Calculated properties

When vacancy-compensated Ga-doped ZrO2 (monoclinic, P21/c) with 6.25% Ga on cation sites and 1.56% vacancies on O sites (on a (001) polar-phase template at +1% epitaxial strain, in its own energetically favored orientation, one Zr30Ga2O63 quasirandom configuration) is calculated with r2SCAN+rVV10, the mean bond length of Ga is 1.972 Å.